Computed values

At the HSE06 on r2SCAN+rVV10 geometries level, a free-standing (001) film of 7 cation layers cut from polar orthorhombic (Pca21) Hf0.5Zr0.5O2 (polar axis c, Hf and Zr in alternate planes, bare, faces named by its polarization as cut) (remark: not checked against measurements) shows an energy of the crystal that it was cut from relative to the bulk monoclinic (P21/c) phase of 67.1 meV per cation. At the HSE06 on r2SCAN+rVV10 geometries level, an isolated slab with 3 metal-atom layers built from bulk P42/nmc HfO$_{2}$ in the (101) orientation (Miller indices based on a 3.6 × 3.6 × 5.2 Å unit cell, relaxed in-plane lattice constants, areas taken before relaxation, unpassivated) (remark: not checked against measurements) shows an energy of the crystal that it was cut from relative to the bulk monoclinic (P21/c) phase of 154.7 meV per cation. At the one-shot HSE06 on r2SCAN+rVV10 orbitals and geometries level, an isolated slab with 6 metal-atom layers built from bulk P42/nmc ZrO$_{2}$ in the (001) orientation (2 adsorbed NH$_{3}$ per face per 26 Å² surface unit cell, indices based on a 3.6 × 3.6 × 5.2 Å unit cell) (remark: not checked against measurements) shows an energy of the crystal that it was cut from relative to the bulk monoclinic (P21/c) phase of 96.6 meV per cation.